Within PBE+D3(BJ), SbTaBi$_2$I$_2$ in P$\bar{6}$m2, No. 187 is found to have a volume per atom of 28.4 Å3/atom.